rhombohedral BiCa2NbO6 [R-3]
functional: LDA
mh* (harmonic average over directions): 0.496 m0

SbSeS [Cm]
functional: LDA
remark: doubtful
mh* (harmonic average over directions): 0.505 m0

monoclinic Cd5S3Te2 [C2]
functional: MVS
mh* (harmonic average over directions): 0.445 m0

orthorhombic O8Sn2TiV [Immm]
functional: mBEEF
remark: doubtful
mh* (harmonic average over directions): 3.125 m0

tetragonal BaCs2H4 [I4/mmm]
functional: OFR2
mh* (harmonic average over directions): 1.190 m0

Mg3SnTe4 [I-42m]
functional: PBEsol
mh* (harmonic average over directions): 0.599 m0

cubic Br3Ca3P [Pm-3m]
functional: r2SCAN
mh* (harmonic average over directions): 0.452 m0

triclinic BrClN [P-1]
functional: LDA
remark: doubtful
mh* (harmonic average over directions): 1.899 m0

SnC5Si2 [I-4]
functional: TASK
mh* (harmonic average over directions): 0.401 m0

monoclinic AlRbS2 [C2/c]
functional: r²SCAN+D4
mh* (harmonic average over directions): 1.623 m0

rhombohedral In4SSeTe2 [R3m]
functional: N12
mh* (harmonic average over directions): 0.163 m0

cubic Cl3HRb4 [Pm-3m]
functional: PBEsol
mh* (harmonic average over directions): 1.703 m0
Voigt–Reuss–Hill shear modulus: 8.41 GPa
Young's modulus E in the Hill approximation: 21.43 GPa
ω_max(Γ) of the simulation cell: 333.8 cm-1
mixing enthalpy with respect to Fm-3m RbCl and Fm-3m RbH: 15.88 meV atom⁻¹
ν_VRH: 0.274

Ag3AuSe2 [R32]
functional: vdW-DF3-opt2
mh* (harmonic average over directions): 0.745 m0

tetragonal AlMg2NaS4 [I-42m]
functional: PBEsol
remark: doubtful
mh* (harmonic average over directions): 1.735 m0

orthorhombic CsKSiTe4Zn [I222]
functional: LDA
mh* (harmonic average over directions): 0.473 m0
Voigt–Reuss–Hill shear modulus: 11.71 GPa
Young's modulus E in the Hill approximation: 30.20 GPa
ω_max(Γ) of the simulation cell: 351.4 cm-1
mixing enthalpy with respect to I-42m Cs2ZnSiTe4 and I-42m K2ZnSiTe4: 11.71 meV atom⁻¹
ν_VRH: 0.290

ZrGeO4 [I-4m2]
functional: LDA
remark: doubtful
mh* (harmonic average over directions): 5.160 m0

monoclinic O8PbSn3 [Pm]
functional: r2SCAN
mh* (harmonic average over directions): 1.934 m0
ω_max(Γ) of the simulation cell: 640.9 cm-1
mixing enthalpy with respect to Pnma PbO2 and Pnma SnO2: 11.37 meV atom⁻¹

TiTeHI [R3m]
functional: r²SCAN+D3(BJ)
mh* (harmonic average over directions): 0.841 m0

Al5P3As2 [Cm]
functional: LDA
mh* (harmonic average over directions): 0.337 m0

trigonal ClPS [P3m1]
functional: LDA
mh* (harmonic average over directions): 0.753 m0

rhombohedral Cd2S2Se3Zn3 [R3m]
functional: PBEsol
mh* (harmonic average over directions): 0.295 m0
Voigt–Reuss–Hill shear modulus: 23.04 GPa
Young's modulus E in the Hill approximation: 61.54 GPa
elastic stiffness coefficient c11: 96.53 GPa
elastic stiffness coefficient c12: 44.69 GPa

rhombohedral Be3S5Zn2 [R3m]
functional: PBEsol
mh* (harmonic average over directions): 0.556 m0

orthorhombic CaGeLi2S2Se2 [Fmm2]
functional: EV93
mh* (harmonic average over directions): 0.752 m0

NaZnAsO4 [I-4]
functional: WC
remark: doubtful
mh* (harmonic average over directions): 6.364 m0

orthorhombic KNa2RbSSe [Imm2]
functional: optB88-vdW
remark: doubtful
mh* (harmonic average over directions): 1.349 m0

Li2ZnGeTe4 [I-4]
functional: PBEsol+D3(BJ)
mh* (harmonic average over directions): 0.312 m0

tetragonal MoS4Sn [I-4]
functional: TASK
remark: doubtful: the gap is so narrow that the bands may be inverted
mh* (harmonic average over directions): 0.312 m0

monoclinic Au2Cs2Se3TeZn2 [Cm]
functional: r²SCAN+D4
mh* (harmonic average over directions): 0.672 m0
mixing enthalpy with respect to Cmme CsAuZnSe2 and Cmme CsAuZnTe2: 4.916 meV atom⁻¹

rhombohedral Bi2HfO6Pb [R3]
functional: r2SCAN
mh* (harmonic average over directions): 0.947 m0

KNa2VO4 [I-42m]
functional: vdW-DF3-opt2
remark: doubtful
mh* (harmonic average over directions): 3.462 m0

Sr3SnSe4 [Pm-3m]
functional: MS0
mh* (harmonic average over directions): 0.060 m0

rhombohedral As2Ba3H3Mg3Sb [R3]
functional: PBEsol
mh* (harmonic average over directions): 0.447 m0
Voigt–Reuss–Hill shear modulus: 27.12 GPa
Young's modulus E in the Hill approximation: 65.97 GPa
ω_max(Γ) of the simulation cell: 917.6 cm-1
mixing enthalpy with respect to P3m1 BaMgAsH and P3m1 BaMgSbH: 3.819 meV atom⁻¹
ν_VRH: 0.216